First-principles data

| Crystal | System | Functional | Remark | Result |
|---|---|---|---|---|
| gaseous RuCl2 | name: ruthenium dichloride | B2GP-PLYP-D3(BJ)//ωB97X-D3(BJ) | not checked against measurements | IP_vert 9.98 eV; IP_ad 9.64 eV; vertical first electron affinity 2.61 eV; adiabatic electron affinity 2.67 eV; vertical electron detachment energy of the anion 2.74 eV |
| gaseous NiCpH | name: (cyclopentadienyl)hydridonickel | B2GP-PLYP-D3(BJ)//ωB97X-D3(BJ) | not checked against measurements | IP_vert 8.71 eV; IE_ad (rearranged cation structure) 6.48 eV; vertical electron detachment energy of the anion 2.14 eV |
| gaseous CI2 | name: diiodomethylene | r2SCAN-D4//ωB97X-D3(BJ) | this method's mean absolute error is over its lab check's limit | IP_vert 8.52 eV |
| gaseous CBr3 | name: tribromomethyl radical | ωB97M-V//ωB97X-D3(BJ) | not checked against measurements | IP_vert 8.11 eV; vertical first electron affinity 1.09 eV; adiabatic electron affinity 2.29 eV; vertical electron detachment energy of the anion 3.29 eV |
| gaseous AlF3(CO) | name: carbonyltrifluoroaluminium | PBE0-D3(BJ)//ωB97X-D3(BJ) | not checked against measurements | IP_vert 13.57 eV; vertical first electron affinity 0.34 eV; adiabatic electron affinity 1.48 eV; vertical electron detachment energy of the anion 2.70 eV |
| gaseous BFI | name: fluoroiodoboron | CCSD(T)//ωB97X-D3(BJ) | not checked against measurements | IP_vert 8.65 eV; vertical first electron affinity 1.04 eV; adiabatic electron affinity 2.06 eV; vertical electron detachment energy of the anion 3.12 eV |
| gaseous TiCl3(OSiMe3) | name: trichloro(trimethylsiloxo)titanium | B2GP-PLYP-D3(BJ)//ωB97X-D3(BJ) | not checked against measurements | IP_vert 10.77 eV; IP_ad 9.64 eV; vertical first electron affinity 1.38 eV; adiabatic electron affinity 2.12 eV; vertical electron detachment energy of the anion 2.69 eV |
| gaseous CCl3I | name: trichloroiodomethane | B2GP-PLYP-D3(BJ)//ωB97X-D3(BJ) | - | IP_vert 9.81 eV |
| gaseous RuFCl2 | name: dichlorofluororuthenium | B2GP-PLYP-D3(BJ)//ωB97X-D3(BJ) | not checked against measurements; an electronic state is unsure | IP_vert 9.77 eV; vertical first electron affinity 2.83 eV; adiabatic electron affinity 3.52 eV |
| gaseous Mo(Me-amd)2 | name: bis(N,N'-dimethylacetamidinato)molybdenum | PBE0-D3(BJ)//ωB97X-D3(BJ) | not checked against measurements | IP_vert 5.69 eV; IP_ad 5.38 eV |
| gaseous MoCl4(OtBu) | name: (tert-butoxo)tetrachloromolybdenum | PBE0-D3(BJ)//ωB97X-D3(BJ) | not checked against measurements | IP_vert 8.58 eV; IE_ad (rearranged cation structure) 8.08 eV; vertical first electron affinity 2.36 eV; adiabatic electron affinity 3.35 eV; vertical electron detachment energy of the anion 3.73 eV |
| gaseous Ni(CO)3 | name: tricarbonylnickel | r2SCAN-D4//ωB97X-D3(BJ) | not checked against measurements; the double hybrid and the other functionals disagree | IP_vert 8.94 eV |
| gaseous NiMe | name: methylnickel | PBE0-D3(BJ)//ωB97X-D3(BJ) | not checked against measurements | IP_vert 7.97 eV; IP_ad 7.94 eV; vertical first electron affinity 0.43 eV |
| gaseous ZnClI | name: chloroiodozinc | ωB97M-V//ωB97X-D3(BJ) | - | IP_vert 10.05 eV |
| gaseous GaMe(OiPr) | name: isopropoxo(methyl)gallium | PBE0-D3(BJ)//ωB97X-D3(BJ) | not checked against measurements | IP_vert 7.32 eV; IP_ad 6.34 eV; vertical first electron affinity 0.86 eV; adiabatic electron affinity 1.41 eV; vertical electron detachment energy of the anion 1.69 eV |
| gaseous ReO(NMe2) | name: (dimethylamido)oxorhenium | CCSD(T)//ωB97X-D3(BJ) | not checked against measurements | IP_vert 7.35 eV; IP_ad 7.33 eV; vertical first electron affinity 1.04 eV; adiabatic electron affinity 1.33 eV; vertical electron detachment energy of the anion 1.51 eV |